Simulation summary

## monoclinic Ru<sub>3</sub>Co<sub>3</sub>Y<sub>2</sub>B<sub>4</sub> [P2/m, monoclinic]
r²SCAN results
Y magnetic moment: -0.03 Bohr magnetons

## monoclinic HgCuBaF<sub>6</sub> [C2, monoclinic]
r²SCAN results
Cu magnetic moment: 0.76 Bohr magnetons

## rhombohedral NpNiAg<sub>2</sub>O<sub>6</sub> [R-3, rhombohedral]
r²SCAN+U results
Ag magnetic moment: -0.15 Bohr magnetons
Ni magnetic moment: 1.59 Bohr magnetons
Np magnetic moment: 0.32 Bohr magnetons
O magnetic moment: -0.12 Bohr magnetons

## tetragonal Rh<sub>3</sub>Fe<sub>2</sub>Mg [P4/mmm, tetragonal]
r²SCAN results
Mg magnetic moment: -0.04 Bohr magnetons
Fe magnetic moment: 3.47 Bohr magnetons

## tetragonal Pt<sub>4</sub>TiY<sub>2</sub>Ge<sub>3</sub> [P-4m2, tetragonal]
r²SCAN results
Y magnetic moment: 0.05 Bohr magnetons
Ti magnetic moment: 0.24 Bohr magnetons

## Ca6InO8 [Fm-3m]
r²SCAN results
In magnetic moment: 0.03 Bohr magnetons

## cubic YbLiCs<sub>2</sub>I<sub>6</sub> [Fm-3m, cubic]
r²SCAN+rVV10 results
Yb magnetic moment: 0.65 Bohr magnetons
I magnetic moment: 0.03 Bohr magnetons

## cubic InZrRh<sub>2</sub> [Fm-3m, cubic]
r²SCAN results
Rh magnetic moment: 0.20 Bohr magnetons

## orthorhombic IrRu<sub>3</sub>V<sub>4</sub> [Pmmm, orthorhombic]
r²SCAN results
Ir magnetic moment: 0.18 Bohr magnetons

## rhombohedral RhMn<sub>3</sub>Se<sub>6</sub> [R3, rhombohedral]
r²SCAN results
Rh magnetic moment: 0.11 Bohr magnetons

## monoclinic VIn<sub>2</sub>CsCl<sub>6</sub> [P2<sub>1</sub>/c, monoclinic]
r²SCAN+U+rVV10 results
V magnetic moment: 1.81 Bohr magnetons

## TaCrMnGa [F-43m]
r²SCAN results
Ta magnetic moment: -0.40 Bohr magnetons
Cr magnetic moment: 2.46 Bohr magnetons
Mn magnetic moment: 1.00 Bohr magnetons
Ga magnetic moment: -0.05 Bohr magnetons

## Ga2PaCl8 [C2/m]
r²SCAN+rVV10 results
Pa magnetic moment: 0.91 Bohr magnetons

## Mn4O7F [C2]
r²SCAN+U results
F magnetic moment: 0.04 Bohr magnetons

## tetragonal IrTiCa [P4/nmm, tetragonal]
r²SCAN results
Ti magnetic moment: 0.10 Bohr magnetons

## monoclinic RbWO<sub>8</sub>P<sub>2</sub> [P2<sub>1</sub>/c, monoclinic]
r²SCAN+U results
W magnetic moment: 0.35 Bohr magnetons

## hexagonal MnHf<sub>6</sub>Si<sub>2</sub> [P-62m, hexagonal]
r²SCAN results
Mn magnetic moment: 2.47 Bohr magnetons

## C5H10CuO6 [P21]
r²SCAN+rVV10 results
Cu magnetic moment: 0.69 Bohr magnetons

## monoclinic ZrPu<sub>2</sub>Ca<sub>3</sub>N<sub>6</sub> [C2/m, monoclinic]
r²SCAN results
Pu magnetic moment: 3.68 Bohr magnetons
Zr magnetic moment: 0.04 Bohr magnetons

## A15 Nb3Ge [Pm-3n]
r²SCAN results
Nb magnetic moment: 0.09 Bohr magnetons

## trigonal Fe<sub>2</sub>CeSr<sub>3</sub>O<sub>9</sub> [P-3m1, trigonal]
r²SCAN+U results
Ce magnetic moment: 0.07 Bohr magnetons
Fe magnetic moment: 3.47 Bohr magnetons

## rhombohedral Pu<sub>3</sub>YLi<sub>4</sub>S<sub>8</sub> [R-3m, rhombohedral]
r²SCAN results
Pu magnetic moment: 4.72 Bohr magnetons

## Ca2ScMoO6 [P21/c]
r²SCAN+U results
Mo magnetic moment: 0.53 Bohr magnetons

## Sr2NiZn2P3 [P63/mmc]
r²SCAN results
Ni magnetic moment: 0.18 Bohr magnetons